Simulation summary

With optB88-vdW, we obtain for SrAgGe3 (Fmm2, No. 42) a volume of 23.5 Å³/atom.

Calculations on InSbS4 (P2/m, No. 10) with rVV10 yield a volume of 23.4 Å³/atom.